First-principles data

HSE gives Si in an interstitial position in Ge (zero net charge) (remark: from a small supercell, whose images affect the defect strongly) a shortest Si–Ge interatomic distance of 2.38 angstrom, a Si–Ge stretching force constant for the nearest Ge atom of 7.9 eV/Å², a separation of silicon from its 2nd nearest neighbouring germanium atom of 2.51 angstrom, a k_stretch(Si–Ge) for the 2nd closest Ge atom to Si of 4.5 eV/Å², a silicon–germanium separation for the 3rd to 4th closest neighbouring germanium atoms of 2.56 angstrom and a radial force constant per pair for the 3rd to 4th shortest Si–Ge distances of 3.9 eV/Å².